Simulation summary

formula; space group; case; functional; remark; result
orthorhombic titanium disilicide; Fddd, #70; Ti-site Ir (IrTi); optB86b-vdW on r2SCAN geometries; not checked against measurements; heat of solution of iridium (references: bulk Ir and bulk Ti) 0.75 eV
Mo3Si; Pm-3n; Re on Si's site; RPBE on r2SCAN geometries; not checked against measurements; heat of solution of rhenium (references: bulk Re and bulk Si) 1.85 eV
cubic nickel disilicide; Fm-3m, #225; Ni-site La (LaNi), rich limits set by the pure elements or spontaneous vacancies, ignoring other compounds; PBEsol on r2SCAN geometries; not checked against measurements; "La impurity formation energy in the Ni-rich limit, referenced to bulk La 5.49 eV; La impurity formation energy in the Si-rich limit, referenced to bulk La 4.13 eV"
Mo interstitial in a-Ge2As3Se5; -; charge 0, mean over cells' lowest sites; HSE06 on r2SCAN geometries; "not checked against measurements; a learned potential made the glass; the guest binds to a flaw of the glass in some cells"; insertion energy relative to an isolated Mo atom -5.01 eV
cubic AlOs; Pm-3m, #221; Os-site Pt (PtOs); RPBE on r2SCAN geometries; not checked against measurements; heat of solution of platinum (references: bulk Pt and bulk Os) -1.55 eV
interstitial Au solute atom in hydrogenated amorphous silicon carbonitride SiCN:H (39% H); -; charge 0, mean over cells' lowest sites; HSE06 on r2SCAN geometries; "not checked against measurements; the glass is a bond-switching model; charge or spin leaves the guest in some cells"; insertion energy relative to an isolated Au atom -0.96 eV
trigonal tantalum hemicarbide; P-3m1, #164; Ta-site Y (YTa); PBEsol on r2SCAN geometries; not checked against measurements; heat of solution of yttrium (references: bulk Y and bulk Ta) 2.07 eV
cubic hafnium nitride; Fm-3m, #225; Hf-site Fe (FeHf); PBEsol on r2SCAN geometries; not checked against measurements; heat of solution of iron (references: bulk Fe and bulk Hf) 3.49 eV
Mo2N; I41/amd; interstitial Na; RPBE on r2SCAN geometries; "not checked against measurements; the host's order may not be its lowest; the perfect host can distort, which makes this less sure"; dissolution energy of Na, referenced to bulk Na 6.20 eV
B-doped silica glass with B/Si = 4/15 (simulated as Si30B8O72); -; one He atom, at one cell's lowest site, centred 3.09 Å from the nearest atom of the undisturbed glass, closest contact He to O 3.10 Å; PBE0-D3(BJ) on r2SCAN+rVV10 geometries; "not checked against measurements; the glass is a bond-switching model"; gas insertion energy E_ins (w.r.t. the free gas, negative for binding) -0.05 eV
cubic zirconium carbide; Fm-3m, #225; C-site Ge (GeC); r2SCAN; not checked against measurements; dissolution energy of Ge with bulk Ge and diamond as reference states 2.81 eV
trigonal Al3Ni2; P-3m1, #164; Ni-site Sc (ScNi); PBEsol on r2SCAN geometries; "not checked against measurements; may not be converged with the cell's size"; heat of solution of scandium (references: bulk Sc and bulk Ni) 3.31 eV
hexagonal niobium diboride; P6/mmm, #191; Nb-site Zr (ZrNb); optB86b-vdW on r2SCAN geometries; not checked against measurements; heat of solution of zirconium (references: bulk Zr and bulk Nb) -0.91 eV
hexagonal tantalum disilicide; P6222, #180; Si-site Nb (NbSi), rich limits set by the pure elements or spontaneous vacancies, ignoring other compounds; RPBE on r2SCAN geometries; not checked against measurements; "Nb impurity formation energy in the Ta-rich limit, referenced to bulk Nb 1.25 eV; Nb impurity formation energy in the Si-rich limit, referenced to bulk Nb 1.92 eV"
Si interstitial in a-Ni50Ta50; -; relaxed from the largest voids, mean over sites; r2SCAN; "not checked against measurements; a learned potential made the glass"; E_sol (ref. bulk Si) -0.68 eV
added molybdenum atom in sp²-hybridized amorphous BN; -; charge +3, Fermi level at mid-gap, mean over cells' lowest sites; r2SCAN; "not checked against measurements; the glass is a bond-switching model; the guest binds to a flaw of the glass in some cells; the glass settled further in some cells"; "E_sol (ref. bulk Mo) 5.58 eV; insertion energy relative to an isolated Mo atom -0.04 eV"